Calculated properties

Task: estimate the r2SCAN result for monoclinic NaBa2PuO6 (No. 14).
Answer: theoretical band gap 2.18 eV